Simulation summary

compound, space group, case, functional, remark, result
La17TmSc6O36 (lanthanum thulium scandium oxide), P1, (001)-oriented surface, DFT (r2SCAN), may be polar, surface formation energy 1.22 J m⁻²
CuAgSO4, Fdd2, no spin, hybrid DFT (HSE06), -, volume per atom 14.3 Å³/atom
Ba8Bi4O3, I4/mmm, -, r²SCAN+rVV10, -, bulk elastic modulus 34 GPa
LuBiO4, P4/nbm, interstitial Ni, "the study of a defect (r²SCAN, against HSE06's band edges, with one trapped carrier's self-interaction removed)", -, "defect formation energy for a midgap Fermi level, minimized over the allowed atomic chemical potentials -0.57 eV; interstitial formation energy at mid-gap (elemental reference) -3.14 eV"
Sn8Fe7NiCu16Se32, Cm, -, DFT (r2SCAN), the magnetic order is undecided, largest atomic magnetic moment 3.28 μB; spontaneous magnetization 0.02 T
Ta-Ir-Zn compound TaIr2Zn, I4/mmm, -, DFT (r2SCAN), -, modulus of rigidity (G) 113 GPa; Young's modulus of elasticity 298 GPa
Nb-Zn-Ga compound NbZn2Ga, P4/mmm, -, r²SCAN+rVV10, -, ρ_calc 8.22 g/cm^3; signed distance to the hull of all other phases (positive above) -24 meV atom⁻¹; atomization energy per atom 3.62 eV/atom; D(EF) 0.20 per eV per atom
WMoNiP3, C2/m, "(401) surface, no spin", DFT (r2SCAN), -, surface formation energy 1.67 J m⁻²